Calculated properties

According to r2SCAN+U, Co2PdRhO6 (R3, #146) has a Co–O nearest-neighbor distance of 1.92 angstrom, a Rh–O nearest-neighbor distance of 2.01 angstrom and a Pd–O nearest-neighbor distance of 2.04 angstrom.

According to DFT (r2SCAN), Hf4InSn (Cmmm, #65) has a NN Hf–Hf separation of 3.08 angstrom and an In–Sn nearest-neighbor distance of 3.11 angstrom.

According to DFT (r2SCAN), SrIr5Zn7 (Imm2, #44) has an Ir–Zn nearest-neighbor distance of 2.55 angstrom, a NN Zn–Zn separation of 2.71 angstrom and a Sr–Zn nearest-neighbor distance of 2.91 angstrom.

At the DFT (r2SCAN) level, Sc3PdSi2 (Pnma, #62) shows a Pd–Si nearest-neighbor distance of 2.48 angstrom, a Sc–Pd nearest-neighbor distance of 2.71 angstrom and a Sc–Si nearest-neighbor distance of 2.74 angstrom.

According to DFT (r2SCAN), NbVRu (P4/nmm, #129) has a V–Ru nearest-neighbor distance of 2.50 angstrom and a Nb–Ru nearest-neighbor distance of 2.84 angstrom.

At the r2SCAN+rVV10 level, C20O2I2F8 (P21/c, #14) shows a C–O nearest-neighbor distance of 1.21 angstrom, a C–F nearest-neighbor distance of 1.32 angstrom, a NN C–C separation of 1.38 angstrom and a C–I nearest-neighbor distance of 2.09 angstrom.

According to r2SCAN+rVV10, C9H9NO4 (P-1) has a H–O nearest-neighbor distance of 1.02 angstrom, a C–H nearest-neighbor distance of 1.08 angstrom, a C–O nearest-neighbor distance of 1.23 angstrom, an O–N nearest-neighbor distance of 1.23 angstrom and a NN C–C separation of 1.38 angstrom.

According to DFT (r2SCAN), La2PdZn3 (Fmmm, #69) has a NN Zn–Zn separation of 2.59 angstrom, a Pd–Zn nearest-neighbor distance of 2.63 angstrom, a La–Pd nearest-neighbor distance of 3.19 angstrom and a La–Zn nearest-neighbor distance of 3.21 angstrom.

According to r2SCAN+rVV10, Ga2SnTe (I-42d, #122) has a Ga–Sn nearest-neighbor distance of 2.61 angstrom and a Ga–Te nearest-neighbor distance of 2.74 angstrom.

At the DFT (r2SCAN) level, SrFeGa3 (Pm-3m, #221) shows a Fe–Ga nearest-neighbor distance of 2.33 angstrom and a Sr–Ga nearest-neighbor distance of 3.29 angstrom.

At the DFT (r2SCAN) level, Zr6C5 (C2/m) shows a Zr–C nearest-neighbor distance of 2.25 angstrom.

At the r2SCAN+rVV10 level, C18H9Cl2N3O3 (P-1) shows a H–N nearest-neighbor distance of 1.02 angstrom, a C–H nearest-neighbor distance of 1.08 angstrom, a C–N nearest-neighbor distance of 1.15 angstrom, a C–O nearest-neighbor distance of 1.22 angstrom, a NN C–C separation of 1.38 angstrom and a C–Cl nearest-neighbor distance of 1.73 angstrom.

According to DFT (r2SCAN), NaMgRhF6 (P-31c, #163) has a Rh–F nearest-neighbor distance of 1.99 angstrom, a Mg–F nearest-neighbor distance of 2.00 angstrom and a Na–F nearest-neighbor distance of 2.30 angstrom.

According to r2SCAN+rVV10, KNF5 (C2/m, #12) has a N–F nearest-neighbor distance of 1.37 angstrom, a NN F–F separation of 1.95 angstrom and a K–F nearest-neighbor distance of 2.70 angstrom.

According to r2SCAN+rVV10, C6N3S2F8 (P-1) has a C–N nearest-neighbor distance of 1.15 angstrom, a C–F nearest-neighbor distance of 1.34 angstrom and a N–S nearest-neighbor distance of 1.63 angstrom.

At the DFT (r2SCAN) level, Pd6Ag5Bi (Cmmm, #65) shows a Pd–Ag nearest-neighbor distance of 2.75 angstrom and a Pd–Bi nearest-neighbor distance of 2.80 angstrom.